Simulation summary

r2SCAN+rVV10 run on BaCa3Pt (#2) finished: maximum ρλ over the transport axes = 45.1 ×10⁻¹⁶ Ω m²
r2SCAN meta-GGA run on Ca3Al2Ge2 (#71) finished: maximum ρλ over the transport axes = 300 ×10⁻¹⁶ Ω m²
r2SCAN+rVV10 run on BaSrCuGa (#160) finished: maximum ρλ over the transport axes = 49.8 ×10⁻¹⁶ Ω m², degree of spin polarization of the current = -2 %
r2SCAN meta-GGA run on Sc3NiPd2Sn3 (#189) finished: maximum ρλ over the transport axes = 110 ×10⁻¹⁶ Ω m²
r2SCAN meta-GGA run on AgPdPt2O6 (#65) finished: maximum ρλ over the transport axes = 44.9 ×10⁻¹⁶ Ω m², degree of spin polarization of the current = -46 %
r2SCAN meta-GGA run on WPd5Cu4 (#123) finished: maximum ρλ over the transport axes = 17.4 ×10⁻¹⁶ Ω m²
r2SCAN meta-GGA run on Sc2ZrFe9 (R-3m) finished: maximum ρλ over the transport axes = 23.9 ×10⁻¹⁶ Ω m², degree of spin polarization of the current = 34 %
r2SCAN meta-GGA run on Zr2NbPt9 (#123) finished: maximum ρλ over the transport axes = 46.9 ×10⁻¹⁶ Ω m², degree of spin polarization of the current = 11 %